Calculated properties

We ran rVV10 on a Te_{Se} center in Sn2HfSe6 (R-3) (1 in every 24 substituted) and found that its near-Fermi-level density of states (DOS, window half-width ≈ 0.4 eV) is 0.385 states/eV per atom.